Al$_{0.3125}$Ga$_{0.6875}$As$_{0.75}$P$_{0.25}$/GaAs interface on a (001) GaAs substrate by HSE06 with spin–orbit coupling → conduction band offset E$_c$(GaAs) − E$_c$(Al$_{0.3125}$Ga$_{0.6875}$As$_{0.75}$P$_{0.25}$) -0.323 eV, valence band offset E$_v$(Al$_{0.3125}$Ga$_{0.6875}$As$_{0.75}$P$_{0.25}$) − E$_v$(GaAs) -0.253 eV, theoretical band gap E$_g$ of Al$_{0.3125}$Ga$_{0.6875}$As$_{0.75}$P$_{0.25}$ 1.880 eV, theoretical band gap E$_g$ of GaAs 1.304 eV
Li$_2$ZrF$_6$(10$\bar{1}$0) (P$\bar{3}$1m) covered by AlF$_3$(01$\bar{1}$2) (R$\bar{3}$c) by r2SCAN+rVV10 → interfacial work of separation 0.95 J/m^2, minimum interfacial distance 1.82 Å, interfacial dipole shift 2.03 eV
LaLuO$_3$(001) (Pnma) covered by SrTa$_4$O$_{11}$(10$\bar{1}$2) (P6$_3$22) by r2SCAN+rVV10 → interfacial work of separation 2.13 J/m^2, minimum interfacial distance 1.99 Å, interfacial dipole shift 1.62 eV
CoSi$_2$(001) contact to Si(001) with a seven-fold interface and bismuth substituted for silicon there, 2D concentration of 1.69×10¹⁴ atoms per cm² by r²SCAN (remark: the contact is strongly strained; the reference site may not be converged; an idealized interface; this method failed its lab check) → segregation energy relative to bulk silicon -0.52 eV, E$_{seg}$ (relative to bulk CoSi$_2$) -1.84 eV, partition energy ΔE$_{part}$ (CoSi$_2$ − Si) 1.32 eV
W$_5$Si$_3$(110) (I4/mcm)/AlSb(110) (F$\bar{4}$3m) interface by r2SCAN+rVV10 with HSE06 band edges (remark: this method failed a lab check: a barrier's change between two metals on one substrate) → n-type barrier height 0.85 eV, p-type barrier height 0.70 eV
film of In(101) on TaN(110) (rock salt type) by r2SCAN+rVV10 → film–substrate separation 2.21 Å
CaMg$_2$N$_2$(10$\bar{1}$1) (P$\bar{3}$m1) covered by CdCN$_2$(01$\bar{1}$2) (R$\bar{3}$m) by r2SCAN+rVV10 → interfacial work of separation 0.96 J/m^2, minimum interfacial distance 2.17 Å, interfacial dipole shift 0.58 eV
WS$_2$(0001) (P6$_3$/mmc) covered by PtSb(10$\bar{1}$0) (P6$_3$/mmc) by r2SCAN+rVV10 (remark: this method failed a lab check: work of separation) → interfacial work of separation 0.33 J/m^2
ZnO(0001)–Pt$_2$Sn$_3$ interface by r²SCAN → interface energy 1.14 J/m^2
MnTe(0001) (P6$_3$/mmc) covered by Ag$_5$SbS$_4$(110) (Cmc2$_1$) by r2SCAN+rVV10 → interfacial work of separation 1.24 J/m^2, minimum interfacial distance 2.51 Å, interfacial dipole shift 0.13 eV
C2/m AlWO4(20-1) on F-43m BeTe(110) by r2SCAN+rVV10 with HSE06 band edges → valence band offset E$_v$(AlWO$_4$) − E$_v$(BeTe) -1.98 eV, conduction band offset E$_c$(AlWO$_4$) − E$_c$(BeTe) -2.04 eV
R-3m RbSmO2(0001) on Fm-3m ZrO2(111) by r2SCAN+rVV10 → interfacial work of separation 0.26 J/m^2, minimum interfacial distance 3.32 Å, interfacial dipole shift -1.55 eV
SnO$_2$(100) (P4$_2$/mnm) covered by MgSe(100) (Fm$\bar{3}$m) by r2SCAN+rVV10 → interfacial work of separation 0.60 J/m^2, minimum interfacial distance 2.00 Å, interfacial dipole shift -0.87 eV
film of Cu$_3$Au(111) on rock salt-type MgO(110) by r2SCAN+rVV10 (remark: this method failed a lab check: a work of adhesion's change between two substrates) → interfacial work of separation 1.75 J/m^2, adhesion work (no more than twice the surface energy of the metal) 1.75 J/m^2, Young–Dupré contact angle 86 deg
B$_6$As(10$\bar{1}$1) (R$\bar{3}$m) covered by HfB$_2$(10$\bar{1}$1) (P6/mmm) by r2SCAN+rVV10 → minimum interfacial distance 1.99 Å, interfacial dipole shift -1.06 eV
Cr$_3$Si gate on a-HfO$_2$ by r2SCAN with HSE06 band edges (remark: a learned potential made the glass; doubtful) → p-type barrier height 3.894 eV
Sr$_x$Pb$_{1-x}$ZrO$_3$ (x = 0.5)/BiScO$_3$ interface on a (001) BiScO$_3$ substrate by a dielectric-dependent hybrid with spin–orbit coupling (remark: this method failed a lab check: barrier for electrons) → conduction band offset E$_c$(BiScO$_3$) − E$_c$(Sr$_{0.5}$Pb$_{0.5}$ZrO$_3$) -0.752 eV
a-Sc$_{0.9}$Ta$_{0.1}$O$_{1.6}$ on top of 4H-SiC by dielectric-dependent PBE0 (remark: a learned potential made the glass) → theoretical band gap of the dielectric 5.752 eV
SrAu$_2$O$_4$(112) (I4$_1$/a) covered by BP(110) (F$\bar{4}$3m) by r2SCAN+rVV10 → interfacial work of separation 3.20 J/m^2, minimum interfacial distance 1.39 Å, interfacial dipole shift -1.15 eV
FePt(101) (P4/mmm)/MoS$_2$(0001) (R3m) interface by r2SCAN+rVV10 with HSE06 band edges (remark: this method failed a lab check: a barrier's change between two metals on one substrate) → n-type barrier height 0.51 eV, p-type barrier height 0.90 eV
W(100) (Im$\bar{3}$m) covered by MgO(100) (Fm$\bar{3}$m) by r2SCAN+rVV10 (remark: an idealized interface; this method failed its lab check) → inverse interfacial capacitance density at fixed ionic positions -0.2 m²/F, excess equivalent oxide thickness Δt$_{eq}$ at fixed ionic positions -0.1 Å
Si(111)–V$_3$Si interface, with P segregated at the interface by r2SCAN with HSE06 band edges (remark: this method failed its lab check) → n-type barrier height 0.58 eV, p-type barrier height 0.54 eV
crystalline PtW on amorphous ZrO2 with 2 O/nm² between them by r²SCAN (remark: a learned potential made the glass) → separated-electrode WF 5.500 eV, unrelaxed interfacial separation energy per unit area 3.047 J/m^2
AuCu3 on H-terminated diamond(111) by r2SCAN with HSE06 band edges (remark: this method failed its lab check) → n-type barrier height 4.78 eV, p-type barrier height 0.51 eV
MgSiAs$_2$(001) (I$\bar{4}$2d) covered by ZnSnP$_2$(100) (I$\bar{4}$2d), lattice match 3 by r2SCAN+rVV10 → minimum distance across the interface 2.26 Å
c-BN(001)–GdB$_6$ interface by r2SCAN with HSE06 band edges (remark: this method failed its lab check; 4f levels left out) → n-type barrier height 2.79 eV, p-type barrier height 2.99 eV
single-layer MoTe$_2$ contacted by RuAl(110) by r2SCAN+rVV10 with HSE06 band edges (remark: this method failed a lab check: a barrier's change between two contacts, against spectra) → n-type barrier height 0.659 eV, p-type barrier height 0.717 eV
Mo$_2$N(001) (I4$_1$/amd) covered by C(0001) (P6$_3$/mmc) by r2SCAN+rVV10 → interfacial work of separation 0.64 J/m^2, minimum interfacial distance 2.70 Å, ΔΦ (C relative to Mo$_2$N) 0.50 eV
KNbO$_3$/La$_{0.5}$Bi$_{0.5}$Al$_{0.25}$Sc$_{0.75}$O$_3$ interface on a (001) SrZr$_{0.25}$Hf$_{0.75}$O$_3$ substrate by a dielectric-dependent hybrid with spin–orbit coupling (remark: this method failed a lab check: barrier for electrons) → conduction band offset E$_c$(La$_{0.5}$Bi$_{0.5}$Al$_{0.25}$Sc$_{0.75}$O$_3$) − E$_c$(KNbO$_3$) 1.815 eV
film of Ti(0001) on β-YF3-type YF$_3$(001) by r2SCAN+rVV10 (remark: this method failed a lab check: a work of adhesion's change between two substrates) → interfacial work of separation 1.47 J/m^2, adhesion work (no more than twice the surface energy of the metal) 1.47 J/m^2, Young–Dupré contact angle 113 deg
N in place of Si at the interface of MoSi2(001) on Si(110), 1.59×10¹⁴ per cm² by r²SCAN (remark: another sort of site lies lower; the contact is strongly strained; the reference site may not be converged; a lone dopant may differ; an idealized interface; this method failed its lab check) → segregation energy relative to bulk silicon -1.83 eV, E$_{seg}$ (relative to bulk MoSi$_2$) -3.86 eV, partition energy ΔE$_{part}$ (MoSi$_2$ − Si) 2.03 eV
ZrN(100) (Fm$\bar{3}$m)/BaGeF$_6$(10$\bar{1}$0) (R$\bar{3}$m) interface by r2SCAN+rVV10 with HSE06 band edges (remark: this method failed a lab check: a barrier's change between two metals on one substrate) → n-type barrier height 1.57 eV, p-type barrier height 6.98 eV